{"formula": "Ba2VN3", "sg": "Cmcm", "case": "neutral vacant vanadium site (Va_V), supercell size: 36 atoms", "xc": "PBEsol", "net spin moment of the cell [μB]": 5, "largest spin moment on one atom [μB]": 0.968}
{"formula": "2H-NbTe2", "case": "neutral native tellurium interstitial (Te_i), Te-rich case, periodic cell with 24 atoms", "xc": "optB88-vdW", "remark": "doubtful: it includes the strain energy of another functional's geometry", "formation energy [eV]": 3.09}